Si2Cl6* → SiCl2SiCl3* + Cl* over Si-terminated tetragonal MoSi2(112) in the presence of 2.4 (CH3)3CN per nm², simulation cell of 1.65 nm² in the surface plane
functional: RPBE//rev-vdW-DF2
remark: the barrier may be too low, as DFT didn't follow the whole path; the reactant is unbound in this method, so this means little
E_TS − E_IS, with the adsorbed reactant as initial state: 0.83 eV

amorphous phase of In-Ga-Zn-O with 1:1:2 cation stoichiometry, O atom (bonded to 2 Ga and 1 Zn at 1.86 to 1.93 Å), pristine structure from quench run 8
functional: r²SCAN with semicore states
remark: such values missed their lab check; a learned potential made the glass
¹⁷O QCC (C_Q): 5.28 MHz

SiO2/4H-SiC(11-20) interface, Si atom (bonded to 2 O at 1.56 to 1.65 Å, 1 H at 1.81 Å and 1 C at 1.82 Å; 2.2 Å from the defect's centre; 0.8 Å into the amorphous SiO2 from the interface) at an O vacancy (charge +2; 0.6 Å into the amorphous SiO2 from the interface) in a stack
functional: HSE06 ΔSCF
remark: atoms' shifts narrowly missed their lab check; one small model of the interface; the frozen core made Si's shifts 12% too large in test molecules; includes this model's interface dipole
shift in the silicon 2p core-electron binding energy from its mean inside the pristine 4H-SiC: 3.24 eV

the reaction O3* → O2* + O* on Ir(111) precovered with 1.2 (EtCp) per nm², 1.61 nm² cell
functional: rev-vdW-DF2
remark: this method missed its lab check on clean surfaces' barriers; an adsorbed state may be short-lived; it may split as it lands; no saddle, as the path falls straight to the products
maximum energy along the proposed reaction path, relative to the adsorbed reactant: 0.05 eV

4H-SiC in P6_3mc, No. 186, Be_Si-Ge_Si complex, 4H polytype, charge -2, on the Si site with 4 C at 1.89 to 1.90 Å, atom: Ge with 4 C at 1.91 to 1.98 Å, part of the defect
functional: HSE06 ΔSCF on r²SCAN geometries
remark: such values missed their lab check
ΔE_B(Ge 2p) relative to Ge_Si (q = 0): -0.98 eV

cubic La2O3 in Ia-3, No. 206, N_O
functional: r2SCAN meta-GGA
remark: this charge state isn't settled
closest nitrogen–lanthanum distance, charge state 0: 2.44 angstrom
displacement of N from the lattice site in charge state 0: 0.09 angstrom
closest nitrogen–lanthanum distance, charge state -1: 2.38 angstrom
displacement of N from the lattice site in charge state -1: 0.02 angstrom

(10-10) surface of AlN with one NH2 group bonded to each outermost aluminum and one hydrogen atom to each outermost nitrogen, band of the rock of NH2 bonded to Al (mixed with the Al-N stretch of NH2 bonded to Al; the lower in wavenumber of 2 such; 2 modes per cell) at the reacting site before the step N-H* + N-Hf(NH2)3* → (N)2Hf(NH2)2* + NH3 (earlier: HfCl4 binds at N-H and loses Cl as HCl, then NH3 replaces the grafted group's Cl with NH2, releasing HCl (three times)), lateral cell size 0.9 nm²
functional: rev-vdW-DF2
remark: not checked against measurements
IR intensity per cell from the dynamic dipole normal to the surface: 16 km/mol

indium zinc oxide (amorphous, 1 In per 5 Zn), Zn atom (bonded to 4 O; to 5 O without the defect; 2.95 Å from the defect) at an O vacancy holding one H (charge -1; as H on metal; the missing O was bonded to 2 In and 1 Zn; nearest metals In at 1.7 Å, Zn at 1.8 Å, In at 2.6 Å, Zn at 2.8 Å and In at 3.0 Å)
functional: HSE06 on r²SCAN geometries
remark: such values missed their lab check; a learned potential made the glass; it may ionize in a larger cell; metals trap two of the electrons, and in HSE06 such forms are almost never as stable as charge +1
C_Q (e²qQ/h) of ⁶⁷Zn: 18.3 MHz

balanced reaction Mo(C6H6)2(g) + 15 O2(g) ⟶ Mo(s) + 6 H2O(g) + 12 CO2(g)
functional: r²SCAN+rVV10//rev-vdW-DF2
remark: this method missed its lab check, putting depositions too far uphill
reaction energy from total electronic energies: -62.62 eV
reaction free energy ΔG(T = 200 °C, p_i = 1 bar for each gas): -63.38 eV
reaction free energy ΔG(T = 300 °C, p_i = 1 bar for each gas): -63.63 eV
reaction free energy ΔG(T = 400 °C, p_i = 1 bar for each gas): -63.89 eV

amorphous Al2SiO5, reaction Al-O + NH3 → Al-NH2 + H-O of one molecule with one Al-O bond, at one 1.72 Å bond picked for a low transition state and for a low product, with the attacked Al bonded to 4 O, and the leaving O to 2 Al at an angle of 169° to the bond
functional: r²SCAN+rVV10
remark: barely checked against measurements; a learned potential made the glass; other bonds change too; probably about 0.2 eV too low, to judge by coupled cluster on molecules; the search is unsure in glasses with a metal; includes the molecule's move from another atom, where it may react more easily; the attacked bond doesn't fully break
E_TS − E(lowest state of the molecule beside the bond): 1.41 eV

a shorted capacitor of polar (Pca21) Hf0.5Zr0.5O2 (001) between Ti-ended TiN(111) electrodes, 8 cation planes thick, ordered alloy, rock-salt TiN strained to fit the film, single domain, polarization counted from cubic fluorite, with Si in place of all the outermost cations at its top interface, polarized toward the top interface
functional: LDA on r²SCAN+rVV10 geometries
remark: not checked against measurements; an interface reacted
electric field across the film thickness (negative when opposing the polarisation): -2.2 MV/cm

rhombohedral ZnInGaO4 in R3m, No. 160, Si_i, ordered approximant, net defect charge +4 e, 1×10²⁶ defects/m³, e-ph scattering omitted
functional: r²SCAN + T-matrix and Boltzmann transport
remark: this method missed its lab check on dopants that give free carriers; the defect's scattering is probably a little low; the real, disordered material conducts heat much less well; rough, as an atom is too loosely held to be harmonic; its structure depends on the supercell's size
300 K lattice thermal conductivity k_⊥c: 10.9 W/(m K)
c-axis lattice thermal conductivity κ_L at room temperature: 7.55 W/(m K)